Calculated properties

1. amorphous InGaZnO4 (cooled at 270 K/ps), In atom (neighbours O at 2.07, 2.13, 2.19, 2.20, 2.20 and 2.45 Å; nearest metal Zn at 2.93 Å; 4.3 Å from the defect) at interstitial H (charge 0; as H on metal; nearest metals Zn at 1.8 Å, Zn at 2.0 Å, In at 2.3 Å, Ga at 2.7 Å and Ga at 3.1 Å): LAK on r2SCAN geometries (remark: a learned potential made the glass; this form is never the stable one in HSE06) l = 0 component of the spin population in the atom's PAW augmentation sphere -0.002 electrons, p-electron spin moment of the atom within its PAW sphere -0.001 electrons, local d spin magnetization in the PAW sphere 0.003 electrons
2. Si(100)-(2×1) with two H per dimer, one on each dimer atom, reaction SiH3Me → SiH2Me* + H* (opening one of the surface's Si-Si bonds; SiH3Me = methylsilane), 1.18 nm² supercell: r2SCAN+rVV10 (remark: this method missed its lab check on barriers) energy barrier with respect to the adsorbed state 2.28 eV, ΔE‡ relative to the separated reactants 2.04 eV